DFT results

HSE gives a C dangling bond (backed by three Si, a C adatom over a second-layer C) with added Cl near the interface of SiO2 on the polar faces of 4H-SiC (depth 0.4 Å from interface 1 into amorphous SiO2, 4H-SiC Si face (0001)) (remark: one site in one model; the passivant also bonds to other atoms; the defect moves or rebonds away from this site) a net spin moment (charge state +2) of 0.00 μB, a length of the Cl atom's shortest bond, to C (charge state +2) of 1.828 Å and an intrinsic atomic orbital (IAO) charge of the Cl atom (charge state +2) of 0.22 e.
HSE predicts that a Si vacancy near the interface of ZrO2/SiO2 on Si(001) (7.2 Å into the Si from interface 1, the upper (001) face of Si against SiO2, at a site bonded to 4 Si) (remark: one site in one model) has a net spin moment (charge state -2) of 0.00 μB and a shortest distance across the vacancy, Si-Si (charge state -2) of 2.62 Å.